First-principles data

According to r2SCAN, NbTa3K4O12 (#229) has a lattice parameter along the a axis of 7.983 Å, a D_calc of 6.423 g/cm³ and a ⟨dNN⟩ of 2.160 Å.
According to LDA, GeO (#129) has a cell volume per atom of 13.2 A^3/atom.
According to PBEsol, InLuSe2 (#38) has a cell volume per atom of 22.6 A^3/atom.
According to PBEsol, ZrLiNO (#187) has a static k value of 22.3.